Calculated properties

* interstitial H in amorphous In-Zn oxide (In:Zn = 1:3), charge -1, with H bonded to Zn at 1.67 Å, In at 1.79 Å, and 2.51 Å from the nearest O: r2SCAN (remark: a learned potential made the glass; this method's wavenumbers just missed their lab check) highest harmonic wavenumber of H 1792 cm-1, Bader charge of H -0.41 e
* interstitial H in amorphous InGaZnO4 of low density (4.75 g/cm³), charge -1, with H bonded to Ga at 1.54 Å, and 2.78 Å from the nearest O: r2SCAN (remark: a learned potential made the glass; this method's wavenumbers just missed their lab check) highest harmonic wavenumber of H 1976 cm-1, Bader charge of H -0.36 e